{"formula": "VTa4N5", "sg": "P-6m2, #187", "xc": "DFT (PBEsol)", "formation energy per atom [eV atom⁻¹]": -1.3}
{"formula": "Zn3Cd2Mg2Se7", "sg": "R3m, #160", "xc": "RPBE", "formation energy per atom [eV atom⁻¹]": -0.8}
{"formula": "ordered W3Ga0.5Al0.5", "sg": "Pm-3, #200", "xc": "DFT (PBEsol)", "formation energy per atom [eV atom⁻¹]": 0.0}
{"formula": "InPdYO4", "sg": "I4mm, #107", "xc": "DFT (r2SCAN)", "remark": "doubtful: it includes the strain energy of another functional's geometry", "formation energy per atom [eV atom⁻¹]": -2.0}
{"formula": "BeCdSeTe", "sg": "P3m1, #156", "xc": "DFT (r2SCAN)", "remark": "doubtful: it includes the strain energy of another functional's geometry", "formation energy per atom [eV atom⁻¹]": -0.5}
{"formula": "Li3SbTe4", "sg": "I-42m", "xc": "PET-OMAD-S (machine-learned potential)", "formation energy per atom [eV atom⁻¹]": -0.5}
{"formula": "Hg4PbSe5", "sg": "Imm2, #44", "xc": "PBE+D3(BJ)", "remark": "doubtful: it includes the strain energy of another functional's geometry", "formation energy per atom [eV atom⁻¹]": -0.2}
{"formula": "Fe2HgS4", "sg": "Fd-3m, #227", "xc": "DFT (r2SCAN)", "remark": "doubtful: it includes the strain energy of another functional's geometry", "formation energy per atom [eV atom⁻¹]": -0.3}